Calculated properties

Compound, Space group, System, Theory, Substitution energy [eV]
gamma-TiAl, P4/mmm, "Ge substituting for Al, 1 in 16", GGA-PBEsol, -0.48
chalcopyrite silver indium selenide, -, "Al_{In}, sublattice concentration 1/8", r²SCAN, -0.78